* La3NbO7 (space group Cmcm), biaxially strained by -1.2% in the (001) plane: r²SCAN d_max from Nb to its first coordination shell 2.018 angstrom, strain perpendicular to the (001) plane 0.846 %
* NbMo (space group Cmmm): PBE d_max from Nb to its first coordination shell 2.811 angstrom
* R-Nb2O5, +1.5% uniaxial deformation along [010]: PBEsol d_max from Nb to its first coordination shell 2.169 angstrom, average Poisson strain -0.441 %
* HfZrNb2N4 (space group Pmm2), -1% biaxial strain in the (001) plane: r²SCAN d_max from Nb to its first coordination shell 2.252 angstrom, strain perpendicular to the (001) plane 0.598 %
* NbMo3Se8 (space group Pmm2), +3% uniaxial deformation along [001]: r²SCAN+D3(BJ) d_max from Nb to its first coordination shell 2.602 angstrom, average Poisson strain -0.598 %
* Nb2MnSi6 (space group C222), +1% biaxial strain in the (001) plane: PBE d_max from Nb to its first coordination shell 2.749 angstrom, strain perpendicular to the (001) plane -0.479 %
* Li2BiNbO6 (space group Amm2), -3% uniaxial deformation along [010]: PBE d_max from Nb to its first coordination shell 2.003 angstrom, average Poisson strain 1.012 %
* ordered Ta0.5Nb0.5P (space group Pmm2), biaxially strained by -1.5% in the (010) plane: r²SCAN d_max from Nb to its first coordination shell 2.529 angstrom, strain perpendicular to the (010) plane 1.246 %
* NbTi3O8 (space group C2/m), biaxially strained by +1.2% in the (100) plane: r²SCAN d_max from Nb to its first coordination shell 2.008 angstrom, strain perpendicular to the (100) plane -1.510 %
* ordered Ta1.5Nb0.5O5 (space group Pm), -0.5% uniaxial deformation along [010]: PBE d_max from Nb to its first coordination shell 2.261 angstrom, average Poisson strain 0.050 %
* ordered Ta0.75Nb0.25NO (space group Cm), biaxially strained by -1% in the (100) plane: r²SCAN d_max from Nb to its first coordination shell 2.250 angstrom, strain perpendicular to the (100) plane 1.099 %
* ordered Ta0.5Nb0.5N (space group Pmmn), at 5 GPa: PBE d_max from Nb to its first coordination shell 2.236 angstrom, ΔV/V_0 -1.536 %